Crystal, Method, As-O internuclear distance to the outgoing ligand in the undissociated reactant [Å], Overall Wiberg-Mayer bond order between the leaving ligand and the rest of the complex, Inverse compliance constant of the breaking bond [N/m], "q_Bader(LG), reactant (LG = leaving group) [e]", "Bond snapping energy (electronic, unrelaxed fragments) [kJ/mol]"
gas-phase reaction AsH2(OSiMe3) → AsH2 + OSiMe3, PBE0-D3(BJ), 1.780, 0.83, 360, -0.61, 336
the gas-phase reaction AsMe2(OEt) → AsMe2 + OEt, PBE0-D3(BJ), 1.807, 0.80, 324, -0.61, 303